* a single Ru adatom on Cu(100) with Pt in a quarter of its top layer: r2SCAN+rVV10 (remark: not checked against measurements; the adatom is metastable, as it's lower once it enters or rearranges the surface; a lower route may have been missed; the added element's arrangement is assumed) Ea (exchange mechanism, adatom with surface atom) 0.897 eV